Calculated properties

At the PBE+D3(BJ) level, HfReS2Se2 (#156) shows a density of states within about 0.2 eV of the Fermi energy of 0.530 states/eV per atom.

According to PW91, ZrVC2 (#166) has a density of states within about 0.2 eV of the Fermi energy of 0.464 states/eV per atom and an average electron speed at the Fermi level of 3.858 10⁵ m/s.

At the DFT-PBE level, Ti2PtPdSi4 (#6) shows a density of states within about 0.2 eV of the Fermi energy of 0.442 states/eV per atom.

At the MS2 level, Pt4GeSi3 (#160) shows a density of states within about 0.2 eV of the Fermi energy of 0.237 states/eV per atom.

According to rev-vdW-DF2, SnSeTe (#186) (on the lattice of MoSeTe) (remark: doubtful) has a density of states within about 0.2 eV of the Fermi energy of 0.688 states/eV per atom.

According to TPSS, BiTiO3 (#160) has a density of states within about 0.2 eV of the Fermi energy of 0.585 states/eV per atom.

According to DFT-PBE, AlBAsSb (#160) (-0.75% biaxial strain in the (0001) plane) has a density of states within about 0.2 eV of the Fermi energy of 0.214 states/eV per atom, an average electron speed at the Fermi level of 4.097 10⁵ m/s, a ΔE vs. the undeformed cell of 0.670 meV/atom and a mean biaxial stress (tension positive) of -0.628 GPa.

According to DFT-r2SCAN, Mg2PbSi (#194) has a density of states within about 0.2 eV of the Fermi energy of 0.495 states/eV per atom.

According to DFT-PBEsol, In2AsN (#115) (remark: doubtful) has a density of states within about 0.2 eV of the Fermi energy of 0.153 states/eV per atom.

At the DFT-PBE level, Fe4Ni (R-3m) shows a density of states within about 0.2 eV of the Fermi energy of 1.033 states/eV per atom, an electron spin polarization in an energy window around E_F of -64.82 % and a largest local spin magnetic moment μ_spin of 2.631 μ_B.

According to PW91, Fe3Pd (#221) (remark: not the ground state) has a density of states within about 0.2 eV of the Fermi energy of 1.155 states/eV per atom, an average electron speed at the Fermi level of 3.023 10⁵ m/s, an electron spin polarization in an energy window around E_F of -72.63 % and a largest local spin magnetic moment μ_spin of 2.713 μ_B.

According to RPBE+SOC, TaCrC2 (#187) (at 10 GPa) has a density of states within about 0.2 eV of the Fermi energy of 0.638 states/eV per atom and an average electron speed at the Fermi level of 3.648 10⁵ m/s.

According to DFT (LDA), PdNiSi2 (#11) has a density of states within about 0.2 eV of the Fermi energy of 0.328 states/eV per atom.

At the DFT-r2SCAN level, C54 TiSi2 shows a density of states within about 0.2 eV of the Fermi energy of 0.334 states/eV per atom.

At the WC level, VPtNi (#47) shows a density of states within about 0.2 eV of the Fermi energy of 0.801 states/eV per atom.

According to rVV10, WSiC2 (#156) has a density of states within about 0.2 eV of the Fermi energy of 0.394 states/eV per atom.